Computed values

| Formula | Symmetry | System | Functional | Result |
|---|---|---|---|---|
| Cs2Zn3SnP4 | Ibam | (001) face | r²SCAN | surface energy 0.3 J/m2 |
| MgAl2S4 (magnesium thioaluminate) | R-3m | - | the study of doping limits (r²SCAN+rVV10, against HSE06's band edges) | n-type doping limit below the conduction-band bottom 0.667 eV; p-type doping limit above the valence-band top 1.08 eV |
| Cd11Zn4IrTe16 | I-42m | - | HSE06 | calculated band gap 1.1 eV |
| Rh5Te8 | P-3m1 | - | r²SCAN+rVV10 | density 8.49 g/cm³; energy above competing phases 26 meV/atom; cohesive energy 4.21 eV/atom; states at Fermi level 0.67 per eV per atom |